DFT results

At the ωB97M-V with measured sublimation enthalpies and rev-vdW-DF2's formation energy of the solid level, the reaction TaH3Cp2(g) + 2 SiH3N(CH3)2(g) → TaSi2(s) + 2 CpH(g) + 2 CH3NCH2(g) + 9/2 H2(g) (remark: this method missed its lab check) shows a 298 K reaction enthalpy of 2.19 eV.